DFT results

According to optB88-vdW on rev-vdW-DF2 geometries, an ordered monolayer of the phosphonic acid C12H24F3O3P (R-PO(OH)2 → RPO3H* + ½ H2, R = 12,12,12-trifluorododecyl) on bare (111)-oriented platinum surface (remark: not checked against measurements; a small difference, which magnifies errors; at one density or more, includes a rearrangement of the surface) has a grafting energy per additional molecule between grafting densities of 4.28 and 5.00 nm⁻² (negative = favourable) of -2.1 eV.

According to BEEF-vdW on rev-vdW-DF2 geometries, an ordered monolayer of the thiol C7H8S (R-SH → RS* + H*, R = benzyl, H* on a surface anion) on pristine (001) facet of monoclinic-phase HfO2 (remark: not checked against measurements; the surface may rebuild to a lower form; a small difference, which magnifies errors; at one density or more, includes a rearrangement of the surface) has a grafting energy per additional molecule between grafting densities of 2.53 and 3.79 nm⁻² (negative = favourable) of -0.4 eV.

At the rev-vdW-DF2 level, an ordered monolayer of the thiol C6H5F9S (R-SH → RS* + ½ H2, R = 1H,1H,2H,2H-perfluorohexyl) on adsorbate-free RuAl(110) (remark: not checked against measurements; r2SCAN+rVV10's magnetism here may be an artefact; a small difference, which magnifies errors) shows a grafting energy per additional molecule between grafting densities of 2.28 and 2.66 nm⁻² (negative = favourable) of -3.2 eV and a grafting energy per additional molecule between grafting densities of 2.66 and 3.19 nm⁻² (negative = favourable) of -2.8 eV.

At the rev-vdW-DF2 level, an ordered monolayer of C6H6O (R-OH → RO* + ½ H2, R = phenyl) on bare Mo(110) (remark: not checked against measurements; a small difference, which magnifies errors; at one density or more, a ring has leant over, and binds through its carbons) shows a grafting energy per additional molecule between grafting densities of 3.58 and 4.09 nm⁻² (negative = favourable) of -3.1 eV and a grafting energy per additional molecule between grafting densities of 4.09 and 4.77 nm⁻² (negative = favourable) of -1.2 eV.

At the optB88-vdW on rev-vdW-DF2 geometries level, an ordered monolayer of the thiol C10H5F17S (R-SH → RS* + ½ H2, R = 1H,1H,2H,2H-perfluorodecyl) on bare (0001)-oriented rhenium surface (remark: not checked against measurements; a small difference, which magnifies errors) shows a grafting energy per additional molecule between grafting densities of 2.54 and 3.05 nm⁻² (negative = favourable) of -3.9 eV and a grafting energy per additional molecule between grafting densities of 3.05 and 3.81 nm⁻² (negative = favourable) of -2.8 eV.

According to rev-vdW-DF2, an ordered monolayer of the silanetriol C11H24O3Si (O-H* + R-Si(OH)3 → O-Si(OH)2R* + H2O, R = undec-10-enyl) on β-Si3N4(0001) with 6.0 OH and 6.0 NH per nm² (remark: not checked against measurements; the silanes aren't cross-linked; the uncoated surface has a lower, rebuilt form; a small difference, which magnifies errors) has a grafting energy per additional molecule between grafting densities of 2.00 and 4.00 nm⁻² (negative = favourable) of -0.7 eV.

At the r²SCAN+rVV10 on rev-vdW-DF2 geometries level, an ordered monolayer of the alkyne C8H6 (R-C≡CH → RCC* + ½ H2, R = phenyl) on bare (111)-oriented aluminum surface (remark: not checked against measurements; a thicker slab binds a little more weakly; a small difference, which magnifies errors) shows a grafting energy per additional molecule between grafting densities of 3.63 and 4.15 nm⁻² (negative = favourable) of -2.2 eV and a grafting energy per additional molecule between grafting densities of 4.15 and 4.84 nm⁻² (negative = favourable) of -0.3 eV.

According to r²SCAN+rVV10 on rev-vdW-DF2 geometries, an ordered monolayer of the phosphonic acid C18H39O3P (R-PO(OH)2 → RPO3H* + ½ H2, R = octadecyl) on bare (0001)-oriented ruthenium surface (remark: not checked against measurements; a small difference, which magnifies errors) has a grafting energy per additional molecule between grafting densities of 3.17 and 3.97 nm⁻² (negative = favourable) of -4.2 eV and a grafting energy per additional molecule between grafting densities of 3.97 and 4.54 nm⁻² (negative = favourable) of -4.6 eV.